We ran harmonic transition-state theory on optB88-vdW//rev-vdW-DF2 on the reaction Pt(MeCp)(CH3)3* + H* → Pt(MeCp)(CH3)2* + CH4* on Pt(111) (remark: the same calculation in rev-vdW-DF2 missed its lab check on barriers; an adsorbate's ring lies on the surface, and has nearly left its metal) and found that its log10 of the site-normalized backward rate constant in s⁻¹ at unit coverages, 300 °C is -14.2. When a pair made of a gallium dopant on a tin site and a nitrogen dopant on an oxygen site in rutile SnO₂ (charge -1, spin 1/2, about C2v symmetry, nucleus: O with 3 Sn at 2.06 to 2.08 Å, 2.97 Å from the atom with the most spin, mean of 4 alike) is calculated with PBEsol on HSE06 geometries, the ¹⁷O hyperfine coupling (A_xx + A_yy + A_zz)/3 is -1.03 MHz, the electron–nuclear dipolar coupling constant T for ¹⁷O (A∥ = A_iso + 2T) is -2.68 MHz, the e²qQ/h for ¹⁷O is 6.34 MHz and the Voronoi spin population of the atom is 0.015 electrons. When the etch step *Ta + *OH + HF(g) + HF(g) → *Ta-F + HF(g) + H2O(g) (HF turning OH into H2O, with a second HF as the proton's relay) on amorphous Ta₂O₅ with a surface OH density of 4.7 nm⁻² (at a site with one Ta that starts bonded to O at 1.88, O at 1.89, O at 1.90, O at 1.91 and O at 2.05 Å, 1.27 nm² cell) is calculated with HSE06-D3(BJ)//r²SCAN+rVV10 (remark: not checked against measurements; a barrierless path may exist; a higher saddle may lie on the way; a lower path may exist; one patch of a glass that a learned potential made; the surface is metastable, as it has a lower form), the reaction barrier measured from the adsorbed initial state is 0.55 eV, the energy of the transition state with respect to the infinitely separated reactants is -0.80 eV, the reverse barrier from the adsorbed products is 0.74 eV and the ΔE_overall (maximum of later-state minus earlier-state energy, incl. desorption) is 1.17 eV. We ran PBEsol on a selenium dopant on an oxygen site in α-Al₂O₃ (q = +4, Se displaced from the lattice site on relaxation, similar to a vacancy–interstitial complex) and found that its interatomic distance from Se to its 2nd nearest Al among the neighbours of Se and of its original site is 2.81 angstrom, its k_stretch(Se–Al) for the 2nd nearest Al neighbouring Se or its starting site is 2.7 eV/Å², its d(Se–Al) for the 3rd closest Al neighboring Se or its starting site is 2.93 angstrom, its radial force constant for the 3rd shortest Se–Al contact (counting Al atoms neighbouring Se or its unrelaxed site) is 1.3 eV/Å², its distance r(Se–Al) to the 4th nearest Al (counting atoms neighbouring Se or its site before relaxation) is 3.17 angstrom and its Se–Al bond-stretching force constant (4th closest Al atom among the neighbours of Se and of its original site) is 0.7 eV/Å². When the first transition state in the aqueous oxidation of the Si-H bond of Si(OSiH3)2(SiH3)-H (a cluster model of silicon's native oxide) by H2O2 with NH3 (3 further explicit waters, etchant at 1 mol/L, its parts already together, multistep oxidation; at this point: Si-O forms and H transfer) is calculated with B3LYP-D4/C-PCM, the length of the Si–H bond to the leaving group is 1.474 angstrom, the imaginary frequency magnitude is 800 1/cm, the Si-O distance (forming bond) is 2.652 angstrom and the angle θ between the incipient bond and the bond to the leaving group (LG) is 72 deg. When a surface Cu atom (bonded to H and 8 Cu; level with the adsorbate-free surface's top heavy atom; one of 3 alike) beside the adsorbed product of the step N2H4 → NHNH2* + H* (N2H4 dissociates at a bond to H) on bare Cu(100) (coverage 0.99 per nm²) is calculated with r²SCAN ΔSCF on r²SCAN+rVV10 geometries (remark: the product may have lower forms), the Cu 2p3/2 binding energy (referenced to the Fermi level, calibrated to one measured line) is 932.71 eV, the ΔBE(Cu 2p3/2) vs. the substrate peak is -0.09 eV, the initial-state component of the Cu 2p3/2 binding energy shift with respect to the substrate line is -0.39 eV and the final-state contribution to the Cu 2p3/2 core-level shift relative to the substrate peak is 0.30 eV. We ran r2SCAN on hydrogen interstitial defect in a-In-W-O, In/W = 14/1 (remark: a learned potential made the glass; not checked against measurements; the RPA puts such levels lower in energy; single trapped electrons weren't searched, and may be lower in hybrids) and found that its standard deviation σ of the site-resolved (+1/-1) charge-state transition levels (hydride centers only at charge -1) is 0.15 eV. We ran r2SCAN on a Zn atom (bonded to 4 O; 3.85 Å from the defect) at an O vacancy holding two H (charge +2; as one H on metal and a hydroxyl; the missing O was bonded to 2 Ga and 2 Zn; nearest metals Ga at 1.9 Å, Zn at 1.9 Å, Ga at 2.4 Å, Zn at 2.5 Å and Zn at 3.3 Å) in a-GaZnO (Ga:Zn = 2:1) (remark: such values missed their lab check; a learned potential made the glass) and found that its ⁶⁷Zn NMR quadrupolar coupling parameter C_Q is 26.0 MHz and its η (EFG) is 0.75.